Computed values

1. In2NP (space group P-6m2, #187): rev-vdW-DF2 crystal density 5.295 g/cm^3, mean nearest-neighbour distance 2.331 Å, length of lattice vector a 4.037 Å, cell length c 6.102 Å, In-site bond length averaged over the 3 nearest neighbours 2.331 Å